With r2SCAN+D3(BJ)-ATM, we obtain for the neutral P self-interstitial in orthorhombic H4O4P2Zn in No. 51 (44-atom cell, from the pure elements) a formation energy of 1.52 eV. With MACE-MPA-0 (machine-learned potential), we obtain for a neutral As vacancy in Ba2As in Fm-3m (24-atom cell, As-rich) a formation energy of 3.34 eV. Calculations on a neutral vacant Mg site (next to 6 Mg and 6 Sc) in tetragonal Mg5Sc4 in No. 139 (27-atom cell, Sc-rich) with HSE06 (remark: doubtful: it includes the strain energy of another functional's geometry) yield a formation energy of 1.36 eV. With LDA, we obtain for a neutral In vacancy (next to 1 Ga and 3 S) in In2GaSe2S in P3m1 (36-atom cell, from the pure elements) (remark: doubtful: it includes the strain energy of another functional's geometry) a formation energy of 3.54 eV. Calculations on neutral interstitial C in tetragonal FeTaTi2 in No. 123 (32-atom cell, from the pure elements) with PBEsol yield a formation energy of -1.53 eV. Calculations on a neutral vacant Li site in tetragonal HLiPd in No. 123 (48-atom cell, from the pure elements) with BEEF-vdW (remark: doubtful: it includes the strain energy of another functional's geometry) yield a formation energy of 0.82 eV. Calculations on a neutral As-on-Sb antisite (3-fold site) in a sheet of Sb3AsS6 (40-atom cell, from the pure elements) with HSE06 (remark: doubtful: it includes the strain energy of another functional's geometry) yield a formation energy of 0.31 eV. Calculations on a neutral Te vacancy (next to 3 Ba, 2 Ca and 1 Sn) in Ba2CaSnTe4 in P2/m (32-atom cell, from the pure elements) with r2SCAN yield a formation energy of 3.91 eV. With HSE06, we obtain for a neutral vacant vanadium site in rhombohedral Hf2N5Ti2V in No. 166 (40-atom cell, from the pure elements) (remark: doubtful: it includes the strain energy of another functional's geometry) a formation energy of 1.44 eV. With MACE-MPA-0+D3(BJ) (machine-learned potential), we obtain for neutral interstitial Li in trigonal La2LuO9Y3 in No. 156 (45-atom cell, from the pure elements) a formation energy of 0.12 eV. Calculations on a neutral vacant Ni site in tetragonal NiO6Sr2Ta in No. 87 (40-atom cell, from the pure elements) with PBEsol yield a formation energy of 4.50 eV. With PBEsol, we obtain for a neutral vacant Np site in AuCu3-type NpPd3 (32-atom cell, Pd-rich) a formation energy of 0.54 eV.